Computed values

the transition state of the gas-phase silylation RhCl(PF3)2 + Si2H6 → Rh(SiH3)(PF3)2 + SiH3Cl, singlet path, step 2 of 2 by ωB97X-D3(BJ) → modulus of the imaginary frequency ω‡ 140 cm-1, r_Rh–Si (extra reactant–reactant bond) 2.62 Å, MBO of the extra Rh–Si bond between the two reactants 0.43, r_P–Si (extra reactant–reactant bond) 2.97 Å, MBO of the extra P–Si bond between the two reactants 0.18, net charge of the first reactant fragment from Hirshfeld population analysis 0.05 e
transfer of one hydrogen atom from SiHCl3* to the surface, leaving SiCl3*, on Ni/Si-terminated NiSi(111) with Si preadsorbed at an areal density of 2.6 nm⁻², 1.16 nm² cell by RPBE//rev-vdW-DF2 (remark: the reactant is unbound in this method, so this means little) → activation energy from the adsorbed reactant 0.74 eV
ZrO2:Si (polar orthorhombic, Pca2_1) with Si on 3.12% of cation sites and 1.56% of O sites vacant, the vacancies uncompensated, stress-free, one quasi-random Zr31SiO63 cell by HSE (remark: not checked against measurements) → mean static dielectric constant at fixed strain 25.0, ε_∞ (mean) 4.83, long-axis (a) static dielectric constant, strain-clamped 21.0, constant-strain static dielectric constant, b-axis component 27.4, clamped static relative permittivity along the polar axis c 26.7
Fe (space group Im-3m), (110) cleavage with Pd replacing Fe atoms at the fracture plane, 4.55 Pd per nm² or 1 per 4 primitive cells of the plane, neutral cell, cut between atomic planes 1.97 Å apart by RPBE on rescaled PBEsol geometries (remark: the same calculation in PBEsol missed its lab check) → change in relaxed ideal work of fracture per Pd atom (energy at the new surface minus that in the bulk, negative if embrittling) -0.80 eV, relaxed (W_sep − W_sep,pure)/W_sep,pure -12.6 %
clean amorphous InGaZnO4 surface, surface Ga atom (bonded to 3 O, and to F of the adsorbate; 1.6 Å below the adsorbate-free surface's top heavy atom) beside reacted F2 (split into F (on Ga and Zn) and F (on Zn)), coverage 0.86 per nm² by r²SCAN ΔSCF on r²SCAN+rVV10 geometries (remark: its lab check passed, but had no case like this; one small patch, and a learned potential made the glass; its calibration, in a metal, may not carry over; other products may be lower) → Ga 2p3/2 core-electron binding energy (CEBE) from the adsorbate-free substrate's vacuum level on a scale anchored to one measured line 1123.03 eV
Ta(CH3C(CH2)CH3)Br4 adsorbed on Al3Ta(110) terminated by a layer of Al atoms by rev-vdW-DF2 (remark: this method missed its lab check) → formation energy relative to Ta(s), HBr(g), CH4(g) and H2(g) -2.02 eV
amorphous HfO2 with 6.7 OH per nm², reaction C4H4N* + H2O → pyrrole + OH* at a full inhibitor layer of pyrrole (bound by pyrrole + OH* → C4H4N* + H2O; 3.3 per nm²), 1.19 nm² cell, gas at 10 Pa by transition-state theory on ωB97M-V//r²SCAN+rVV10 (remark: r2SCAN+rVV10 missed its lab check on layers' densities and losses; a higher saddle may lie on the way; one patch of a glass that a learned potential made) → Arrhenius activation energy of the reaction from the adsorbed state at 250 °C 0.75 eV, log10[k(250 °C)/s⁻¹] for the adsorbed precursor state reacting 4.9, log10 of the rate constant of the reverse reaction in s⁻¹ at 250 °C 4.0, log10 of the reaction probability per surface collision at 250 °C -2.0
SiO2 (amorphous, surface OH: 4.1 nm⁻²), band of the Si-O stretch of OH bonded to Si (mixed with the bend of OH bonded to Si; motion of the slab's own bonds; one mode per cell) at the reacting site after the step O-H* + SiH2I2 → O-SiH2I* + HI, 1.5 nm² cell by rev-vdW-DF2 (remark: one small patch, and a learned potential made the glass; the product may have lower forms) → mean bond length ⟨r⟩ of the stretching bonds 1.643 Å
gaseous SiH2FI, name: fluoroiodosilane by ωB97X-D3(BJ) → stockholder (Hirshfeld) charge on Si 0.38 e, Hirshfeld partial charge on each hydrogen atom -0.06 e, stockholder (Hirshfeld) charge on F -0.20 e, stockholder (Hirshfeld) charge on I -0.06 e
Mo(110), with half a layer of O in threefold hollows (2×1), O atom (bonded to C, and to 2 Mo of the surface) of intact adsorbed acetone, coverage 0.89 per nm² by r²SCAN ΔSCF on r²SCAN+rVV10 geometries (remark: not checked against measurements) → core-level O 1s binding-energy shift (relative to O bonded to C in gaseous acetone, after adding the adsorbate-free surface's work function) -0.02 eV, initial-state part of the O 1s shift (relative to O bonded to C in gaseous acetone, after adding the adsorbate-free surface's work function) 3.65 eV, final-state (screening) part of the O 1s shift (relative to O bonded to C in gaseous acetone, after adding the adsorbate-free surface's work function) -3.67 eV
CoSi2(111) (bare, Si-Co-Si termination), surface Co atom (bonded to 7 Si, and to Si of the adsorbate; 0.5 Å below the adsorbate-free surface's top heavy atom) beside reacted SiH2Cl2 (split into ClH2Si (on Co and Si) and Cl (on Co and Si)), coverage 0.91 per nm² by r²SCAN ΔSCF on r²SCAN+rVV10 geometries (remark: its lab check passed, but had no case like this; other products may be lower) → ΔBE(Co 2p3/2) vs. the substrate peak 0.35 eV, Co 2p3/2 CLS in the initial-state approximation, relative to the substrate peak 0.38 eV, relaxation contribution to the Co 2p3/2 chemical shift with respect to the substrate peak -0.03 eV
Gd-substituted Pbca ZrO2 (antipolar orthorhombic), Gd/(all cations) = 6.25%, compensating O vacancy site fraction = 1.56%, clamped to the polar phase's (111) plane at 0% biaxial strain, in its own lowest orientation, one quasi-random Zr30Gd2O63 cell by r²SCAN+rVV10 (remark: not checked against measurements) → smallest of the three pseudocubic lattice parameters 5.061 Å, intermediate pseudo-cubic cell parameter 5.119 Å, max(a_pc, b_pc, c_pc) 5.274 Å
the gas-phase reaction Sc(nPr)3 → Sc(nPr)2 + nPr by ωB97M(2)//PBE0-D3(BJ) (remark: not checked against measurements) → bond dissociation enthalpy at 298 K 292.4 kJ/mol
aqueous reaction with reactants HF and Ga(OH)2(SbH2)(H2O) and products GaF(OH)2(H2O) and SbH3, undissociated molecules at 1 mol/L in pure water, no explicit solvent by PBE0-D3(BJ)/SMD//B3LYP-D4 (remark: checked against only a few measurements; the continuum hydrates HF too weakly) → Δ_rG(25 °C) -29.3 kJ/mol
Br2 adsorbed on hydroxylated monoclinic ZrO2(-111), with 4.5 bridging OH per nm², coverage 0.75 per nm², intact by r²SCAN+rVV10 (remark: a bond of the surface opens) → total Bader charge summed over the adsorbate atoms, net of nuclear charge -0.16 e, vacuum energy level shift on adsorption 0.43 eV
ZB InP, Bi-on-In substitution by HSE (remark: spin-orbit coupling matters here, and is left out) → (+2/+1) defect level above the top of the valence band 0.31 eV, (+2/+1) defect level below the bottom of the conduction band 1.11 eV, (+1/0) defect level above the top of the valence band 0.79 eV, (+1/0) defect level below the bottom of the conduction band 0.62 eV
gadolinium-doped wurtzite GaN (4.17% of cation sites), stress-free, one quasi-random Ga46Gd2N48 cell, lowest unconstrained path found for polarization reversal in 48 formula units by HSE06 on r²SCAN+rVV10 geometries (remark: 4f levels left out) → computed band gap (at the transition state) 3.01 eV
S-atom loss on electron ionization of gaseous FeS2 (products: FeS⁺ + S + 2 e⁻) by CCSD(T)//ωB97X-D3(BJ) (remark: not checked against measurements; a ground state's spin is unsure) → thermodynamic threshold energy at 0 K 10.73 eV
gas-phase reaction CH3C(O)OH + SiCl(OSiH3)3 → HCl + Si(OSiH3)3(OC(O)(CH3)), second reactant: a molecular model of a chloride; surface modeled: silica by PBE0-D3(BJ)//ωB97X-D3(BJ) (remark: not checked against measurements) → ΔH_r(T = 298 K) -7.9 kJ/mol
bare W(100), one impact of a neutral 15 eV He atom, incident along the normal, on a line that passes 1.21 Å from W at the top and 1.58 Å from W at the top, slab at 0 K by PBEsol on r²SCAN geometries (remark: not checked against measurements; one trajectory, not a mean; too near zero to tell its sign) → energy of the relaxed post-impact slab and all outgoing species at rest, relative to the initial slab plus the isolated projectile -0.01 eV
Si(100)-(2×1), with one F on each dimer atom, etch step (*Si)SiF3 → *SiF + SiF2(g) (SiF2 leaving; once the site has reacted with 2 F2), 1.18 nm² cell by transition-state theory on RPBE//r²SCAN+rVV10 (remark: r2SCAN+rVV10 missed its lab check on barriers; the products lie above the transition state) → log10(k/s⁻¹) for barrier crossing at 25 °C -18.5, log10(k/s⁻¹) for barrier crossing at 250 °C -4.9, log10(k/s⁻¹) for barrier crossing at 600 °C 2.3
fourth transition state in the aqueous cleavage of the Si-O bond of Si(OSiH3)F2-OSiH3 (a cluster model of SiO2) by HO2⁻ (keeping its O-O bond), 3 further explicit waters, etchant at 1 mol/L, associative path; at this point: Si-O breaks by B3LYP-D4/C-PCM → silicon–oxygen separation along the bond to the leaving group 2.440 Å, modulus of the imaginary frequency ω_i 56 cm-1
CuCl* on Cu(111) by rev-vdW-DF2 → ΔZPE of adsorption 0.02 eV, q_Bader(ads) -0.26 e, ΔWF on adsorption, 0.9 nm² per adsorbate 0.14 eV, wavenumber of the stiffest harmonic adsorbate mode 274 cm-1
H atom transfer from adsorbed HN(CH3)2 to the Si-terminated NiSi2(111) surface, leaving N(CH3)2* by harmonic transition-state theory on RPBE//rev-vdW-DF2 → log10 k_f(200 °C) in s⁻¹ 3.1, log10 k_f(300 °C) in s⁻¹ 4.8, log10 k_f(400 °C) in s⁻¹ 6.0, log10 k_b (s⁻¹ per site, unit coverages) at 300 °C 1.8, log₁₀ of the surface reaction probability per collision from the gas phase at 300 °C -9.7
amorphous In-Ga-Zn oxide (In:Ga:Zn = 2:1:1), nearest metal to an H on metal at an O vacancy holding one H (charge -1; with two electrons trapped on metals) by r²SCAN (remark: such values missed their lab check; a learned potential made the glass; most sites may ionize in a larger cell; some sites include a lasting rearrangement of the glass; most sites are probably less stable than at charge +1) → absolute ⁶⁷Zn C_Q (mean of 6 sites where that metal is Zn) 16.5 MHz, smallest magnitude of C_Q = e²qQ/h for ⁶⁷Zn among 6 sites where the species is Zn 6.4 MHz, upper end of the range of ⁶⁷Zn C_Q magnitudes across 6 sites occupied by zinc 24.7 MHz, SD (1σ) of abs(C_Q) for ⁶⁷Zn over 6 Zn sites 6.2 MHz
freestanding (010)-oriented nonpolar Pbcn Hf0.5Zr0.5O2 thin film with a thickness of 6 cation layers, indexed on a 4.9 × 5.7 × 5.2 Å cell, Hf and Zr in alternate planes, with 2 H2O taken up on each face per 26 Å² cell by r²SCAN+rVV10 (remark: not checked against measurements; it may have no barrier to the lower form; sensitive to the arrangement of H; only metastable) → ⟨M–O⟩ bond length of 2-coordinated O at the higher-vacuum-level termination 2.00 Å, Bader charge averaged over O atoms bound to 2 cations on the face of higher vacuum level -1.28 e, ⟨M–O⟩ bond length of 3-coordinated O at the higher-vacuum-level termination 2.11 Å, Bader charge averaged over O atoms bound to 3 cations on the face of higher vacuum level -1.34 e, average bond length of OH bonded to 1 cation on the surface with the higher vacuum level 2.10 Å, average Bader charge q(OH) at sites with 1 nearest-neighbour cation on the face of higher vacuum level -0.70 e
amorphous phase of In-Ga-Zn-O with 1:1:2 cation stoichiometry, Zn atom (bonded to 4 O at 1.87 to 2.17 Å), defect-free, quenched sample 1 by HSE06 on r²SCAN geometries (remark: such values missed their lab check; a learned potential made the glass; the sign means little, as η is near 1) → C_Q(⁶⁷Zn) 29.3 MHz
V_O near the a-Al2O3/a-SiO2 interface, 2.1 Å into the amorphous Al2O3 from interface 2, at a site bonded to 3 Al by HSE (remark: one site in one model; a metastable level; the glass itself may hold the carrier; this method missed its lab check) → (0/-1) charge transition level above the VBM of amorphous Al2O3 5.17 eV, trap depth below the conduction band of amorphous Al2O3, 0/-1 transition 0.27 eV, (0/-1) charge transition level above the VBM of amorphous SiO2 5.66 eV, trap depth below the conduction band of amorphous SiO2, 0/-1 transition 1.82 eV, (-1/-2) charge transition level above the VBM of amorphous Al2O3 5.15 eV, trap depth below the conduction band of amorphous Al2O3, -1/-2 transition 0.28 eV
GaMe3 adsorbed on amorphous Al2O3 with 7.2 F per nm², coverage 0.90 per nm², intact by ωB97M-V//r²SCAN+rVV10 (remark: not checked against measurements; one small patch, and a learned potential made the glass; the surface is metastable, as it has a lower form; at best metastable, as a reacted form is lower in r2SCAN+rVV10; a bond of the surface opens) → E_ad (negative values indicate attraction to the surface) -0.95 eV
β-Ga2O3, Li–N defect pair (Li_Ga–N_O), in its lowest form at each charge by r²SCAN (remark: not checked against measurements) → Ω_rel for q = +2 with E_F at the valence-band maximum 3.7 Å³, charge-state +2 relaxation volume, Fermi level pinned to the conduction band edge 18.2 Å³
gas-phase dissociation Rh(Me-amd)(CO)2⁺ → Rh(Me-amd)(CO)⁺ + CO, Me-amd: N,N'-dimethylacetamidinato by ωB97M-V//ωB97X-D3(BJ) (remark: not checked against measurements) → dissociation energy at 0 K 1.69 eV
gas-phase reaction WCl5 + H2O → WCl4(OH) + HCl by PBE0-D3(BJ) (remark: not checked against measurements; spin-orbit coupling is treated only roughly) → 298 K reaction enthalpy -6.0 kJ/mol, reaction entropy at 298 K and 1 bar 8 J/(mol K)